We ran harmonic transition-state theory on rev-vdW-DF2 on the reaction Ir(EtCp)(chd)* + O* → Ir(chd)* + cyclo[C(CH2CH3)(O)CHCHCHCH]* on Ir(211) (chd: 1,3-cyclohexadiene) (remark: this method missed its lab check on barriers; an adsorbate's ring lies on the surface, and has nearly left its metal; a much lower path may exist; only an estimate, as no saddle converged) and found that its log10 of the forward rate constant in s⁻¹ at 200 °C, per site at unit coverages is -28.2, its log10 of the forward rate constant in s⁻¹ at 300 °C, per site at unit coverages is -21.1 and its log10 of the forward rate constant in s⁻¹ at 400 °C, per site at unit coverages is -16.0.
When O vacancy with added F near the amorphous La2O3/amorphous SiO2 interface (0.5 Å into the a-La2O3 from interface 1) is calculated with HSE06 (remark: one site in one model; a metastable level; includes a wider rearrangement of the stack; this method missed its lab check), the ε(+1/0) − E_VBM, a-La2O3 is 4.56 eV and the ε(0/-1) − E_VBM, a-La2O3 is 2.29 eV.
When a vacancy on the Si sublattice (V_Si) in zircon-type ZrSiO4 (charge 0, spin 1, about C1 symmetry, nucleus: Zr with 8 O at 1.97 to 2.37 Å, 4.27 Å from the atom with the most spin) is calculated with PBEsol on HSE06 geometries (remark: a lower, rearranged state exists; the state is in doubt; the isotropic part is numerically unsure by about 3 MHz; the isotropic part lacks core polarization), the isotropic hyperfine parameter a for zirconium-91 is -5.55 MHz.
We ran binary-encounter-Bethe (BEB) theory on G0W0 levels//ωB97X-D3(BJ) on gaseous SeMe(NEt2) (name: (diethylamido)(methyl)selenium) (remark: not checked against measurements) and found that its total ionization cross section at an incident electron energy of 10 eV is 0.659 Å², its total ionization cross section at an incident electron energy of 12 eV is 1.60 Å², its total ionization cross section at an incident electron energy of 15 eV is 3.96 Å², its total ionization cross section at an incident electron energy of 20 eV is 8.99 Å², its total ionization cross section at an incident electron energy of 30 eV is 16.1 Å² and its total ionization cross section at an incident electron energy of 50 eV is 21.5 Å².
When Mg substituting for Al complexed with Ga substituting for Al (Mg_Al–Ga_Al) in α-alumina (R-3c, rhombohedral) (charge +2, spin 3/2, about C1 symmetry, nucleus: O with 3 Al at 1.90 to 1.99 Å, 2.69 Å from the atom with the most spin, the lower in isotropic coupling's size of 2 such) is calculated with DD-PBE0 on HSE06 geometries, the isotropic part of the ¹⁷O hyperfine tensor is -20.5 MHz, the ¹⁷O anisotropic HFCC A_aniso (A∥ = A_iso + 2A_aniso) is -42.3 MHz, the ¹⁷O C_Q is -13.4 MHz and the net unpaired spin inside the atomic Voronoi polyhedron is 0.839 electrons.
When the transition state of the gas-phase reaction CoCp(CO) + Si(OOH)(OSiH3)3 → CoH(OOSi(OSiH3)3)Cp(CO) (triplet path; second reactant: a molecular model of a hydroperoxide; surface modeled: silica) is calculated with ωB97X-D3(BJ), the interatomic distance R(H-O) of the cleaving bond is 1.65 Å, the MBO(H–O) for the breaking bond is 0.12, the d(Co–H) of the forming bond is 1.46 Å, the Mayer bond order of the developing cobalt–hydrogen bond is 0.68, the d(Co–O) of the forming bond is 2.07 Å and the Mayer bond order of the developing cobalt–oxygen bond is 0.48.
When a Ga atom (bonded to 5 O; to 6 O without the defect; 2.20 Å from the defect) at an O vacancy holding two H (charge +2; as one H on metal and a hydroxyl; the missing O was bonded to 3 Ga; nearest metals Ga at 1.9 Å, Ga at 2.2 Å, Ga at 2.3 Å, In at 3.5 Å and Ga at 3.7 Å) in amorphous In-Ga oxide (In:Ga = 1:5) is calculated with r²SCAN (remark: such values missed their lab check; a learned potential made the glass), the ⁷¹Ga QCC (C_Q) is 7.6 MHz and the quadrupole asymmetry parameter η is 0.79.
When a Zn atom (bonded to 4 O; 2.53 Å from the defect) at interstitial H (charge +1; as a hydroxyl; nearest metals In at 2.4 Å, Zn at 2.4 Å, Zn at 2.5 Å, Zn at 2.6 Å and Zn at 2.7 Å) in amorphous In-Ga-Zn-O (In:Ga:Zn = 2:1:3) is calculated with r²SCAN (remark: not checked against measurements; a learned potential made the glass; without the cell's charged background, about 0.2 eV higher per unit of positive charge; with the core hole its sign may differ), the initial-state chemical shift of the Zn 1s binding energy from its mean in the defect-free film is -0.02 eV and the initial-state zinc 1s core-electron binding energy minus that of the same atom without the defect is -0.21 eV.
When B on Ge's site next to N on Ge's site in diamond-cubic Ge (Fd-3m) (net spin 0 μB at charge 0 and 1 μB at charge -1) is calculated with DD-r2SCAN (remark: the pair isn't bound at some charges; such values missed their lab check), the E_em for electron capture at q = 0 (vertical, if radiative) is 0.16 eV, the E_opt (vertical), electron photoionization to the conduction band from charge -1 is 0.30 eV, the vertical transition energy for radiative hole capture, initial charge state -1 is 0.41 eV and the E_opt (vertical), hole photoionization to the valence band from charge 0 is 0.54 eV.
We ran r2SCAN+rVV10 with HSE06 band edges on Fe substituting for Mg (Fe_Mg) in ordered Mg0.75Cd0.25Te (P-43m, cubic) (alloy with an ordered atomic arrangement) (remark: this method missed its lab check on levels) and found that its no-phonon line energy for electron trapping by the defect in charge state +1 is 1.92 eV, its lattice relaxation energy for electron capture by the +1 charge state is 0.21 eV, its ⟨ħω⟩ (e⁻ capture, initial q = +1) is 25 meV, its lower limit on the Huang–Rhys factor for electron capture by a center of charge +1 is 8.4, its classical ΔE_b for nonradiative electron capture at charge +1 is 3.53 eV and its PL band width W(300 K) for electron capture by the +1 state is 0.25 eV.
We ran rev-vdW-DF2 on cyclo[C(CHCH2)CH(O)CHCHCH]* + O* → cyclo[C(CHCH)CH(O)CHCHCH]* + OH* on Rh(100) and found that its stretched C-H bond length in the TS geometry (bond breaking) is 1.46 Å, its forming H-O bond distance at the TS is 1.17 Å, its magnitude of the TS imaginary frequency with the slab atoms held fixed is 1236 cm⁻¹, its Bader charge on the adsorbate in the transition state (net) is -1.34 e and its ΔZPE‡ (forward) is -0.21 eV.
We ran TASK on interstitial H near the amorphous Al2O3/β-Ga2O3(-201) interface (0.2 Å into the β-Ga2O3 from interface 1, bonded to 1 O at charge +1, bonded to 3 Al at charge -1) (remark: one site in one model; one charge is only metastable; the same calculation in HSE06 missed its lab check) and found that its (+1/0) CTL referenced to the VBM of β-Ga2O3 is 5.31 eV.
We ran HSE06 on Ta substituting for Ga (Ta_Ga) in ordered Ga0.875Al0.125As (F-43m, cubic) (ordered compound, not a random alloy, Wyckoff site 4a, 4 × As at d_avg = 2.46 Å) and found that its nearest-neighbour Ta–As distance, charge state +2 is 2.48 Å, its off-center distance of the Ta dopant, charge state +2 is 0.07 Å, its nearest-neighbour Ta–As distance, charge state +1 is 2.50 Å, its off-center distance of the Ta dopant, charge state +1 is 0.05 Å, its nearest-neighbour Ta–As distance, charge state 0 is 2.51 Å and its off-center distance of the Ta dopant, charge state 0 is 0.01 Å.
When the reaction O-WF5* + MeNH2 → O-WF4(NHMe)* + HF (co-reactant's ligand exchange; following O-H* + WF6 → O-WF5* + HF; the grafted W is bonded to one O of the surface) on α-cristobalite SiO2(101) with 4.9 single silanols per nm² (1.63 nm² cell) is calculated with transition-state theory on rev-vdW-DF2//r2SCAN+rVV10 (remark: r2SCAN+rVV10 missed its lab check on barriers; a higher saddle may lie on the way), the log10 of the rate constant (s⁻¹) for reaction from the adsorbed state at 300 °C is 6.3 and the log10 of the rate constant (s⁻¹) for reaction from the adsorbed state at 400 °C is 7.5.
When the reaction Hf(cyclo[CCHCHCHCH])(NH)Cl* → Hf(cyclo[CCHCHCHCH])Cl* + NH* on Hf/N-terminated HfN(100) is calculated with harmonic transition-state theory on optB88-vdW//rev-vdW-DF2 (remark: the same calculation in rev-vdW-DF2 missed its lab check on barriers), the log10(k_f/s⁻¹) at 200 °C is -9.2, the log10(k_f/s⁻¹) at 300 °C is -5.3, the log10(k_f/s⁻¹) at 400 °C is -2.6 and the log10(k_rev/s⁻¹) at 300 °C, per site at unit coverages is 8.1.
When loss of one Br atom from adsorbed CH3Br to the surface, forming CH3* and Br*, on Si-terminated Mo5Si3(110) is calculated with optB88-vdW//rev-vdW-DF2 (remark: not checked against measurements), the surface reaction energy ΔE, each adsorbate in its own cell is -1.85 eV.